silicon dioxide in P3121, α-quartz structure, in biaxial tension in (11-20), equal strains in the plane, free along its normal
functional: RPBE
mean in-plane true stress (at 0.8% biaxial strain): 0.80 GPa
mean in-plane true stress (at 2% biaxial strain): 2.84 GPa
mean in-plane true stress (at 2.5% biaxial strain): 3.87 GPa
mean in-plane true stress (at 3% biaxial strain): 4.92 GPa
mean in-plane true stress (at 4% biaxial strain): 7.01 GPa
mean in-plane true stress (at 6% biaxial strain): 11.1 GPa

Ag in Fm-3m, free-standing 3.08 nm thick (111) film, 13 atomic layers
functional: PBEsol on rescaled r²SCAN geometries
remark: not checked against measurements
excess energy over the bulk crystal (0 K): 0.068 eV/atom
excess energy per nominal surface area (0 K): 1.00 J/m²

amorphous In-Ga-Zn-O (In:Ga:Zn = 5:1:6), In atom (bonded to 5 O and 1 H; to 6 O without the defect; 1.89 Å from the defect) at an O vacancy holding one H (charge +1; as H on metal; the missing O was bonded to 1 In, 1 Ga and 2 Zn; nearest metals Zn at 1.9 Å, In at 2.0 Å, Ga at 2.9 Å, Zn at 3.5 Å and Zn at 3.6 Å)
functional: LAK on r²SCAN geometries
remark: such values missed their lab check, which had only other elements; a learned potential made the glass; includes a lasting rearrangement of the glass
quadrupole coupling C_Q of ¹¹⁵In: -99 MHz

zinc-blende gallium(III) phosphide in F-43m, O dopant on a P site
functional: G₀W₀@r²SCAN + r²SCAN relaxation energies
remark: not converged with the cell's size; not checked against measurements
transition level above valence band (+1/0): 1.48 eV
transition level above valence band (0/-1): 1.82 eV
measured: GaP (F-43m): defect level above the valence band = 1.453 eV (for O, donor, first electron, P site, optical threshold from valence band to 1S(A1), optical absorption threshold)

non-crystalline In-Zn oxide of metal composition In:Zn = 1:2, In atom (with a share of the trapped electrons; neighbours O at 2.13, 2.14, 2.25 and 2.31 Å; nearest metal In at 3.00 Å; 4.82 Å from the defect) at an O vacancy holding one H (charge -1; as H on metal; the missing O was bonded to 2 In and 2 Zn; nearest metals Zn at 1.9 Å, Zn at 2.0 Å, In at 2.2 Å, In at 2.4 Å and Zn at 3.3 Å)
functional: LAK on r²SCAN geometries
remark: such values missed their lab check, which had only other elements; a learned potential made the glass; it may ionize in a larger cell; metals trap two of the electrons, and in HSE06 such forms are almost never as stable as charge +1
quadrupole coupling C_Q of ¹¹⁵In: 255 MHz
field-gradient asymmetry η: 0.51

CO adsorbed on Mo(110) precovered with 10.7 O per nm², 1.12 nm² cell
functional: rev-vdW-DF2
remark: the layer has a lower arrangement that the search missed
shortest bond from adsorbate C to surface Mo: 2.04 Å
C-O bond length within the adsorbate: 1.16 Å

Ti-doped β-Ga2O3 (C2/m, 2.5% of Ga sites substituted, 9.5×10²⁰ cm⁻³), periodic array of neutral dopants, site beside 6 O, at the undoped r2SCAN lattice, no spin-orbit coupling
functional: DFT-r2SCAN
remark: not checked against measurements; dopant states pin the Fermi level, so the carrier count is an estimate
mean energy of the second-lowest majority-spin Ti d level in the conduction band (above the valence band edge): 4.49 eV
bottom of the second-lowest majority-spin Ti d level in the conduction band (above the valence band edge): 4.32 eV
top of the second-lowest majority-spin Ti d level in the conduction band (above the valence band edge): 4.71 eV
filling of the second-lowest majority-spin Ti d level in the conduction band: 0.0 %
share on Ti of the second-lowest majority-spin Ti d level in the conduction band: 78 %

clean surface of InGaZnO4 in the amorphous phase, C atom (bonded to 2 H, C and Al, and to Zn of the surface) of intact adsorbed AlEt3, coverage 0.86 per nm²
functional: HSE06 ΔSCF on r²SCAN+rVV10 geometries
remark: its lab check passed, but had no case like this; one small patch, and a learned potential made the glass; at best metastable, as a reacted form is lower
core-level C 1s binding energy (from the vacuum level of the adsorbate-free surface, calibrated to one measured line): 290.24 eV

formation of MoO2Cl and SiH3Cl from MoO2Cl2 and SiH3 via gas-phase abstraction
functional: PBE0-D3(BJ)//ωB97X-D3(BJ)
remark: the same calculation in ωB97M-V missed its lab check on transition metals' reaction enthalpies
reaction enthalpy at 298 K: -35.2 kJ/mol

restructured bare (001) surface of monoclinic HfO2 following uptake of 5.7 HF per nm², 1.05 nm² cell
functional: RPBE//r²SCAN+rVV10
remark: a rebuilt layer, which a real surface needn't reach
shift of the vacuum level from the unmodified surface (against the potential deep in the slab): -0.32 eV

clean AlAs(110), band of the skeletal bend at C bonded to As and three C (mixed with the C-C stretch of CH3 bonded to C; rock of CH3 bonded to C; the highest in wavenumber of 3 such; 2 modes per cell) at the reacting site after the step AsH2C(CH3)3(g) → AsHC(CH3)3* + H* (at two bonded surface atoms (bare Al and bare As)), 1.4 nm² cell
functional: DFT-PBEsol
remark: the product may have lower forms
harmonic wavenumber (intensity-weighted mean): 1200 cm-1

Ru in P63/mmc, cleavage through a sheet of interstitial O in the (0001) plane, 3.95 O per nm² or 1 per 4 primitive cells of the plane, neutral cell, cut between atomic planes 2.13 Å apart
functional: r²SCAN+rVV10 on r²SCAN geometries
remark: not checked against measurements
change in the rigid work of separation per O atom (from the pure crystal's): -2.74 eV
peak traction (in rigid separation, estimated at r2SCAN's peak opening): 37.2 GPa
relative change in the peak traction (from the pure crystal's, estimated at r2SCAN's peak opening): -11.5 %

capacitor at V = 0 (film: wurtzite Al0.67Sc0.33N (0001), both electrodes: VN (111) with V termination), 8 cation planes thick, ordered alloy with zigzag chains of the rarer cation, rock-salt VN strained to fit the film, abrupt single-domain model
functional: LDA on r²SCAN+rVV10 geometries
remark: not checked against measurements; an electrode reconstructed
out-of-plane electric field in the film (negative if it opposes the polarization): 3.8 MV/cm

TaC in Fm-3m, randomly placed Ta vacancies, 12.0 per 100 lattice sites, or 24% of the Ta sites, atoms at rest, averaged over directions
functional: LDA + Kubo-Greenwood on PBEsol geometries
remark: not checked against measurements; some light atoms bonded to each other
residual resistivity: 183 μΩ cm
residual resistivity per defect concentration: 15 μΩ cm per % of sites

the reaction Si2H6* → SiH3SiH2* + H* on Ru/Si-terminated CsCl-type RuSi(110)
functional: harmonic transition-state theory on r²SCAN+rVV10//rev-vdW-DF2
remark: the same calculation in rev-vdW-DF2 missed its lab check on barriers; a bond is so stretched that an adsorbate may be little more than its pieces; it probably has a faster way to split
log10 of the backward rate constant in s⁻¹ (300 °C, per site at unit coverages): 10.3

beta-trisilicon tetranitride, pair made of an O interstitial defect and an O dopant on a N site, in its lowest form at each charge
functional: DFT-r2SCAN
remark: not checked against measurements
relaxation volume (charge -3, Fermi level at the valence band top): 5.7 Å³
relaxation volume (charge -3, Fermi level at the conduction band bottom): -1.2 Å³
slope of the formation energy with tensile biaxial strain in the (001) plane (charge -3, Fermi level at the valence band top): -198 meV/%
slope of the formation energy with tensile strain under uniaxial stress along [100] (charge -3, Fermi level at the valence band top, minimum over orientations): -137 meV/%
slope of the formation energy with tensile strain under uniaxial stress along [100] (charge -3, Fermi level at the valence band top, maximum over orientations): 59 meV/%